Simulation summary

1. rhombohedral Bi$_{2}$CaO$_{6}$Zr in R3, no. 146: MACE-MPA-0+D3(BJ) (machine-learned potential) wavenumber of the lowest-lying optical phonon at the Brillouin zone centre (negative if imaginary) 78.49 1/cm
2. Cu3AgZn2Si2Se8 in C2: r2SCAN heat of formation -0.47 eV/atom
3. tetragonal AuCs$_{2}$K$_{3}$O$_{2}$Te in P$\bar{4}$m2, no. 115: HSE06 crystal density 3.991 g/cc, average nearest-neighbour interatomic distance 2.656 Å, a-axis length 5.768 Å, c-axis lattice parameter 9.249 Å, average nearest-neighbor distance at the 2-coordinate Cs site 2.886 Å
4. rhombohedral Ca$_{4}$Se$_{3}$ in R$\bar{3}$m, no. 166, (11$\bar{2}$0) plane strained biaxially by +1.5%, remaining dimensions unchanged: r2SCAN average nearest-neighbour interatomic distance 2.977 Å, shortest Se–neighbor distance in the first coordination shell 2.974 Å, d$_{max}$ from Se to its first coordination shell 3.002 Å